ScEr2Tl3Te6 (space group C2/m); HSE06 (remark: 4f levels left out); theoretical band gap 0.80 eV
SnYLi (space group Pnma); HSE06; theoretical band gap 0.00 eV
Pa4CeO10 (space group I4/mmm); HSE06; theoretical band gap 0.00 eV
SnBa5Te6 (space group C2/m); HSE06; theoretical band gap 2.30 eV
C12H17BrO2 (space group P-1); r2SCAN+rVV10; theoretical band gap 3.11 eV
PdNbTe2 (space group P2_1/c); HSE06; theoretical band gap 0.00 eV
Ca3Ce2PaP6 (space group C2/m); r2SCAN; theoretical band gap 0.00 eV
Rb2MgPd2O6 (space group C2/m); HSE06; theoretical band gap 3.16 eV